BeHg3S4 (beryllium mercury sulfide) in P-43m, cubic
functional: r²SCAN
mean atomic volume: 22.6 Å3/atom

La-Pd-Cu-Ga compound La2Pd3CuGa4 in P-4m2, tetragonal, [100] axis strained by -2.4%, remaining dimensions unchanged
functional: GGA-PBEsol
computed band gap Eg: 0.00 eV